{"formula": "IrGa2Al6", "sg": "P-62m", "xc": "MACE-MPA-0 (machine-learned potential)", "atomic volume [Å³/atom]": 16.6}